Simulation summary

crystal; space group; system; theory; remark; result
polar orthorhombic HfO2; Pca2_1; vacancy-mediated C diffusion on the O sublattice, path: the lowest for long-range travel along one line, charge -2; r2SCAN; "a rival form or path lies close; not checked against measurements"; "activation energy for migration under hydrostatic strain, volume change -1.5% 3.092 eV; activation energy for migration under hydrostatic strain, volume change +1.5% 2.983 eV; diffusion barrier under uniaxial [100] loading, strain -1% 3.092 eV; diffusion barrier under uniaxial [100] loading, strain +1% 2.974 eV"
bare W(110) slab; -; "tetraisopropoxohafnium adsorbed on a full inhibitor layer of bis(dimethylamino)dimethylsilane (bound by SiMe2(NMe2)2 → SiC4H12N* + C2H6N*; 1.3 per nm²), 1.48 nm² cell, gas at 10 Pa"; transition-state theory on r2SCAN+rVV10; "not checked against measurements; with estimated vibrations"; log10(equilibrium coverage) of the molecularly adsorbed species at 250 °C, as a fraction of sites and with reactions neglected -7.5